Simulation summary

Compound & Space group & Functional & Remark & Energy of mixing from Ta3Ge4Si2 and Hf3Ge4Si2 in the C222 structure [meV/atom] \\
\hline
monoclinic HfTa2Ge4Si2 & P2 & PBE & doubtful: it includes the strain energy of another functional's geometry & -11.74 \\